DFT results

## Ir-Sn compound IrSn2 (space group Fm-3m), point defect Pd_Sn, 1 in 16
PBEsol results
mean density of states in a window of roughly ±0.4 eV centred on EF: 0.473 states/eV per atom

## tantalum tungsten molybdenum selenide (TaWMo2Se8) (space group Cm), point defect V_Se^× (site 8 of 8), 24-atom cell
OFR2 results
mean density of states in a window of roughly ±0.4 eV centred on EF: 0.201 states/eV per atom

## titanium oxide (Ti4O5) (space group I4/m), point defect C_O (5-fold site), 5% C
PBEsol results
mean density of states in a window of roughly ±0.4 eV centred on EF: 0.400 states/eV per atom

## AuInSSe (space group Cm)
GAM results
remark: doubtful: this method may have relaxed the cell to another structure than the given one
mean density of states in a window of roughly ±0.4 eV centred on EF: 0.240 states/eV per atom